Relaxed structures from a DFT study of Ta substituting for Al at the Σ5 (310)[001] symmetric tilt grain boundary in θ-CuAl2

They can include metastable forms and reference structures, such as a clean host or a free molecule. Learned potentials proposed many of the starting structures, and made any amorphous part.

A slab (Al111Cu56Ta), relaxed in r2SCAN with the first 28 atoms held:
168
Lattice="9.5995 0 0 -2.3999 9.4891 0 0 0 38.23" pbc="T T F"
Cu -1.171 4.779 16.171
Cu 1.175 4.779 16.171
Cu 3.628 4.779 16.171
Cu 5.974 4.779 16.171
Al 2.402 2.585 16.505
Al 7.201 2.585 16.505
Al 0.002 8.845 16.641
Al 4.801 8.845 16.641
Al 0.002 6.408 18.136
Al 4.801 6.408 18.136
Cu 1.198 1.093 18.152
Cu 3.605 1.093 18.152
Cu 5.998 1.093 18.152
Cu 8.405 1.093 18.152
Al 0.002 3.423 18.158
Al 4.801 3.423 18.158
Al 2.402 5.254 18.166
Al 7.201 5.254 18.166
Al 2.402 8.339 18.163
Al 7.201 8.339 18.163
Al 0.002 8.835 19.67
Al 4.801 8.835 19.67
Al 2.402 2.576 19.808
Al 7.201 2.576 19.808
Cu -1.171 4.767 20.154
Cu 1.176 4.767 20.154
Cu 3.628 4.767 20.154
Cu 5.975 4.767 20.154
Al 7.207 0.083 6.492
Al 2.409 0.195 6.52
Al -0.053 6.928 6.523
Al 4.864 6.905 6.498
Cu -1.181 4.72 6.735
Cu 5.998 4.716 6.739
Cu 1.195 4.787 6.713
Cu 3.619 4.78 6.717
Al 2.388 8.676 7.109
Al 7.226 8.692 7.097
Al 0.083 2.633 7.224
Al 4.737 2.639 7.244
Al 7.209 3.123 8.222
Al 2.406 6.303 8.314
Al 7.214 6.268 8.28
Cu 1.207 0.908 8.624
Cu 3.603 0.905 8.618
Cu 6.012 0.908 8.575
Cu 8.405 0.914 8.576
Ta 2.404 3.355 8.586
Al 0.018 8.172 8.945
Al 4.801 8.172 8.932
Al 0.033 5.026 8.994
Al 4.784 5.021 8.995
Al 0.002 2.57 10.129
Al 4.801 2.554 10.144
Al 7.203 8.864 10.245
Al 2.413 8.897 10.253
Cu -1.191 6.63 10.535
Cu 6.011 6.638 10.525
Cu 1.198 6.702 10.583
Cu 3.624 6.711 10.576
Al 7.21 4.385 10.692
Al 7.208 1.203 10.827
Al 2.403 1.243 10.863
Al 2.409 4.539 10.965
Al -0.011 8.338 12.094
Al 4.825 8.329 12.108
Al -0.022 5.128 12.201
Al 4.835 5.139 12.199
Cu 1.192 2.865 12.438
Cu 3.61 2.873 12.442
Cu 6.003 2.875 12.36
Cu 8.406 2.868 12.362
Al 0.008 0.617 12.659
Al 4.798 0.635 12.679
Al 2.413 6.965 12.787
Al 7.209 6.963 12.77
Al 7.2 4.518 13.935
Al 7.202 1.354 14.04
Al 2.398 4.531 13.952
Al 2.402 1.341 14.07
Cu -1.194 8.604 14.356
Cu 1.202 8.603 14.353
Cu 3.608 8.607 14.364
Cu 6 8.605 14.36
Al -0.018 3.15 14.638
Al 4.824 3.143 14.639
Al 0.002 6.347 14.558
Al 4.803 6.351 14.559
Al 0 0.764 15.908
Al 4.801 0.762 15.913
Al 2.402 6.99 15.894
Al 7.201 6.986 15.888
Al 0.001 0.748 20.407
Al 4.801 0.746 20.405
Al 2.401 6.971 20.434
Al 7.2 6.972 20.43
Al 0.003 3.139 21.675
Al 4.804 3.137 21.673
Al 0.001 6.321 21.791
Al 4.802 6.319 21.793
Cu -1.195 8.58 21.954
Cu 1.199 8.58 21.956
Cu 3.607 8.58 21.952
Cu 5.999 8.58 21.956
Al 2.403 1.326 22.245
Al 7.204 1.328 22.242
Al 2.401 4.53 22.38
Al 7.2 4.529 22.379
Al 0.005 0.618 23.629
Al 4.805 0.617 23.629
Al 2.408 6.955 23.564
Al 7.208 6.954 23.564
Cu 1.206 2.861 23.892
Cu 3.603 2.863 23.891
Cu 6.006 2.859 23.892
Cu 8.402 2.863 23.891
Al 0.005 5.107 24.183
Al 4.805 5.106 24.185
Al 0.004 8.298 24.215
Al 4.804 8.299 24.216
Al 2.409 1.22 25.431
Al 7.209 1.219 25.431
Al 2.406 4.425 25.535
Al 7.206 4.426 25.533
Cu -1.19 6.676 25.811
Cu 1.208 6.675 25.808
Cu 3.61 6.675 25.811
Cu 6.008 6.675 25.807
Al 2.409 8.914 26.049
Al 7.209 8.914 26.048
Al 0.006 2.603 26.121
Al 4.807 2.603 26.121
Al 0.01 5.013 27.336
Al 4.81 5.013 27.335
Al 0.013 8.229 27.449
Al 4.813 8.23 27.448
Cu 1.215 0.977 27.669
Cu 3.607 0.978 27.667
Cu 6.015 0.978 27.67
Cu 8.406 0.978 27.668
Al 2.407 3.211 27.942
Al 7.207 3.211 27.941
Al 2.407 6.378 28.045
Al 7.206 6.377 28.044
Al 0.007 2.526 29.243
Al 4.807 2.527 29.243
Al 2.413 8.837 29.189
Al 7.213 8.836 29.188
Cu -1.187 4.748 29.586
Cu 1.203 4.748 29.585
Cu 3.612 4.748 29.585
Cu 6.003 4.748 29.584
Al 2.41 0.631 29.93
Al 7.21 0.631 29.929
Al 0.007 6.982 29.862
Al 4.806 6.982 29.862
Al 2.407 6.386 31.027
Al 7.206 6.387 31.025
Al 2.412 3.051 31.086
Al 7.21 3.051 31.085
Cu -1.202 8.52 31.417
Cu 1.219 8.519 31.417
Cu 3.597 8.52 31.418
Cu 6.018 8.519 31.416
Al 0.006 1.198 31.628
Al 4.806 1.199 31.628
Al 0.013 3.914 31.701
Al 4.813 3.917 31.701
